1. (101) face of α-cristobalite SiO2, hydroxylated with 4.9 single silanols per nm², then loaded with 2.5 HF per nm², one impact of a neutral 25 eV Ar atom, normal incidence at 0 K, aimed 0.1 Å off the highest Si, the path missing an F 0.4 Å above the top by 0.65 Å and an Si 1.1 Å below the top by 0.10 Å, z measured downward from the host's highest atom, negative above it: r²SCAN molecular dynamics (remark: one trajectory, not a mean) depth of the impinging particle after 64.2 fs of simulation time -0.26 Å, depth of the impinging particle after 104.7 fs of simulation time -0.52 Å, depth of the impinging particle after 148.2 fs of simulation time -0.98 Å, depth of the impinging particle after 193.2 fs of simulation time -1.71 Å, depth of the impinging particle after 238.2 fs of simulation time -2.58 Å
2. melt-quenched amorphous InGaZnO4 (quench rate 3 K/ps), O atom (neighbours Zn at 2.03 Å (which has 4 O), In at 2.16 Å (5 O), In at 2.17 Å (6 O), In at 2.31 Å (5 O)), quenched sample no. 7, free of defects, convolved with a 1 eV broadening function, energies calibrated on the observed peak of ZnO: LAK with a full core hole on r²SCAN geometries (remark: such values missed their lab check; a learned potential made the glass) E_onset (O K-edge, σ = 0.25 Mb) 531.76 eV, O K-edge XAS centroid (528–548 eV) 538.13 eV, photon energy at the only peak of the oxygen K-edge X-ray absorption spectrum 533.0 eV
3. Ti at the coincidence interface of Ir(111) with Ti(0001), solute replacing Ir at its most open site, area per solute 1.02 nm², 16:13 surface unit-cell matching, misorientation 13.9°, Ti ε = 2.7% / 2.7%: DFT-r2SCAN (remark: not checked against measurements; an idealized interface, with no sites tried inside the Ti; the interface's composition is only metastable) segregation energy relative to a substitutional site in bulk Ir (negative = favorable segregation) 1.66 eV
4. glassy Ta2O5, one Ne atom, at one cell's bottleneck, in a ring of 5 Ta and 5 O atoms, centred 1.5 Å from the nearest atom of the undisturbed glass, closest contact Ne to O 2.29 Å: PBE0-D3(BJ) on r²SCAN+rVV10 geometries (remark: not checked against measurements; a learned potential made the glass; the top is approximate, as no saddle converged) permeation energy barrier ΔE_perm (top of the easiest pathway through the glass, with the free gas as zero) 1.31 eV, diffusion barrier (highest point on the lowest-barrier path through the glass, relative to the lowest-energy site) 1.26 eV
5. the gas-phase ion-pair formation e⁻ + Me2NNH2 → NMe2⁺ (rearranged) + NH2⁻ + e⁻, parent molecule: 1,1-dimethylhydrazine: CCSD(T)//ωB97X-D3(BJ) (remark: not checked against measurements) thermochemical onset at 0 K 7.59 eV
6. HfZrO4 (Pc), Al on Hf's site next to W on Hf's site, polar orthorhombic phase, Hf and Zr in alternate (001) planes, charge -2, spin 3/2, about C1 symmetry, nucleus: W with 6 O at 2.07 to 2.17 Å, part of the defect and with the most spin: DFT-HSE06 (remark: transition-metal guests' couplings missed their lab check; much of the isotropic part may be the PAW potential's error; the PAW potential made test molecules' isotropic parts too large; the orbital term is left out, and may be large; the isotropic part lacks core polarization; in a test radical the isotropic part was over 25% off the all-electron value) tungsten-183 principal hyperfine parameter of least magnitude -137 MHz, ¹⁸³W hyperfine tensor principal value of intermediate magnitude -143 MHz, largest-magnitude principal value of the ¹⁸³W hyperfine tensor -148 MHz
7. earliest transition state on the aqueous H2O2 oxidation path of the Si-Si bond of the silicon cluster SiH2(SiH3)-SiH3, 1 further explicit water, etchant at 1 mol/L, multistep oxidation; at this point: Si-O forms: ωB97M-V/SMD//B3LYP-D4 Wiberg bond order between the central Si and the leaving Si 0.99, IAO charge on the central Si atom 0.19 e, partial charge on the leaving silicon from intrinsic atomic orbital analysis 0.47 e
8. monoclinic ZrO2 (P21/c), N on O's site next to Y on Zr's site, charge +1, at a 3-fold site of O, C1 symmetry, local vibrational mode: the only one, mainly a stretch of O-N: DFT-r2SCAN (remark: its lab check passed, but had no case like this) harmonic vibrational wavenumber 986 cm⁻¹, harmonic wavenumber after ¹⁴N → ¹⁵N isotopic substitution at the defect N atom 968 cm⁻¹, harmonic vibrational frequency with ¹⁸O substituted for ¹⁶O at an O site 1.39 Å from the defect N atom 962 cm⁻¹
9. reaction NH3* + F* → NH2* + HF* on Ru(0001) precovered with 11.8 F per nm², 1.02 nm² surface supercell: RPBE//rev-vdW-DF2 (remark: it binds differently on the clean surface) change in transition-state energy from the clean surface, with both energies relative to the gas 0.92 eV
10. ditantalum carbide (P-3m1, no. 164), indium impurity atoms dissolved, rich limits from the elemental reference phases or the onset of spontaneous vacancy formation, neglecting secondary compound phases: optB86b-vdW on r²SCAN geometries (remark: the same calculation in r2SCAN missed its lab check) equilibrium E_a for Ta-vacancy-assisted diffusion from the ground-state site, Ta-rich 8.33 eV, activation energy for Ta-vacancy-mediated diffusion at equilibrium under C-rich conditions, referenced to the most stable site 7.33 eV
11. complexation reaction [Ce(H2O)8]³⁺ + C2H6O7P2²⁻ = [Ce(C2H6O7P2)(H2O)6]⁺ + 2 H2O in water, ligand, in any protonation state: 1-hydroxyethane-1,1-diphosphonate: PBE0-D3(BJ)/SMD//B3LYP-D4 with no outer waters (remark: the same calculation in ωB97M-V/SMD missed its lab check; the method's mean absolute error on like measurements is 10.0 log units) base-10 logarithm of the binding constant K at 25 °C 15.4
12. polar orthorhombic hafnium(IV) oxide (Pca2_1, no. 29), pair made of nitrogen incorporated on the oxygen sublattice and hydrogen in an interstitial position, charge -1, spin 1/2, on the O site with 3 Hf at a mean 2.10 Å, about C1 symmetry, nucleus: H with 1 N at 1.02 Å and 2 Hf at 2.37 to 2.41 Å, part of the defect, 2.76 Å from the atom with the most spin: DFT-HSE06 (remark: this charge is never the stable one; the electron may be partly the host's own) isotropic component of the ¹H hyperfine tensor 1.17 MHz, T(¹H) (A∥ = A_iso + 2T) 1.44 MHz, Voronoi atomic spin population ρ 0.005 electrons
13. Al(CH3)2Cl adsorbed on Al-terminated RuAl(100) carrying 3.1 preadsorbed C5H5 per nm², 1.61 nm² surface supercell: rev-vdW-DF2 net Bader charge of the adsorbate -0.03 e, ΔΦ_ads 0.41 eV, upper end of the adsorbate's harmonic vibrational spectrum 3011 cm⁻¹
14. amorphous InZnO_x (In/Zn = 1/2), O atom (bonded to 3 In and 1 Zn at 2.01 to 2.23 Å), pristine, quenched model 5: HSE06 on r²SCAN geometries (remark: such values missed their lab check; a learned potential made the glass) ¹⁷O quadrupolar coupling constant C_Q 2.30 MHz
15. InN(10-10) clean surface, reaction Ga(CH3)3(g) → Ga(CH3)2* + CH3* (dissociative adsorption; Ga(CH3)2 goes to the N atom and CH3 to the In atom) at two top atoms that face each other across a trough (bare In and bare N), surface cell area 1.61 nm²: HSE06-D3(BJ)//r²SCAN+rVV10 (remark: not checked against measurements) reactant adsorption energy (negative if bound) -2.03 eV, overall reaction energy, from the separated reactants to the product -2.24 eV
16. reaction NiCp(NO)* → Ni(cyclo[CCHCHCHCH])(NO)* + H* on Si-terminated NiSi2(111) precovered with 15.6 Si per nm², 1.15 nm² surface supercell: harmonic transition-state theory on r²SCAN+rVV10//rev-vdW-DF2 (remark: the same calculation in rev-vdW-DF2 missed its lab check on clean surfaces' barriers; the surface itself rearranges; may be too fast, as any rise to the separated fragments isn't counted) log10 of the forward rate constant in s⁻¹ at 200 °C -7.0, log10 of the forward rate constant in s⁻¹ at 300 °C -3.6, log10 of the forward rate constant in s⁻¹ at 400 °C -1.2, log10 of the fraction of gas-phase collisions with the surface that lead to reaction at 300 °C -7.3